First-principles data

Q: What does HSE06 give for cubic MgSn2F6 (No. 205)?
A: The theoretical electronic band gap is 5.30 eV.

Q: What does r2SCAN+U give for K6Ni5F24 (R-3m)?
A: The theoretical electronic band gap is 0.94 eV.